| compound | space group | theory | computed optical absorption onset relative to Eg [eV] | direct absorption edge (α = 10 μm⁻¹) [eV] | direct contribution to the absorption coefficient at 589 nm [per μm] | ideal solar cell efficiency for a 0.5 μm thick absorber with direct absorption only [%] |
|---|---|---|---|---|---|---|
| Ba2CaPuO6 | C2/m, No. 12 | r²SCAN shifted to the HSE06 gap | 0.21 | 4.19 | 0.00 | 2.7 |